{"compound": "B at the Σ9 (114)[1-10] symmetric tilt grain boundary in bcc W", "system": "one solute atom per 0.85 nm²", "method": "DFT (PBEsol)", "remark": "only its sign in r2SCAN was checked against measurements", "Rice-Wang change in the work of separation per solute atom (negative if embrittling) (solute left where the cleavage finds it) [eV]": 0.58}
{"compound": "hydroxylated monoclinic ZrO₂(1̄11) with 4.5×10¹⁴ cm⁻² bridging OH groups", "system": "reaction O-H* + ZrCp(NMe2)3 → O-Zr(C5H5)(NMe2)2* + HNMe2 (first ligand exchange), 1.33 nm² cell", "method": "r2SCAN+rVV10", "remark": "a more strongly bound state lies off this path", "zero-point correction to the adsorption energy before reaction [eV]": 0.03}